Task: estimate the DFT-LDA result for ScTi2Al4 [I4/mmm].
Answer: density of states within about 0.4 eV of the Fermi level 0.917 states/eV per atom

Task: estimate the PET-OMat-S (machine-learned potential) result for Cu3Pd8 [C2/m, #12].
Answer: lowest optical phonon at the zone centre (negative if imaginary) 62.62 cm⁻¹